Computed values

compound, space group, case, functional, strain normal to the (11-20) plane [%]
TiPt3SSe7, P3m1, -2.4% biaxial strain in the (11-20) plane, PBE+D3(BJ), 1.331
CrN, P-6m2, +1.2% biaxial strain in the (11-20) plane, DFT-PBE, -0.545